Task: estimate the DFT-r2SCAN result for orthorhombic Cr₂OSI₂ in Pmm2 (at a pressure of 1 GPa).
Answer: net magnetization 1.00 μB/atom

Task: estimate the DFT-r2SCAN result for rhombohedral Pb₂ZrRuO₆ in R3m (at a pressure of 8 GPa).
Answer: net magnetization 0.20 μB/atom

Task: estimate the rSCAN result for cubic KNaVF₆ in F4̄3m (-2% (001) biaxial strain).
Answer: net magnetization 0.11 μB/atom

Q: What does DFT-r2SCAN give for orthorhombic Ag₂CdVF₇ in Imma?
A: The net magnetization is 0.18 μB/atom.